Simulation summary

DFT (r2SCAN) predicts that KZr3O2N2 (space group R3m) has a ΔE_f of -2.2 eV per atom.

DFT (r2SCAN) gives Zr2GePS2 (space group P-4m2) a ΔE_f of -1.4 eV per atom.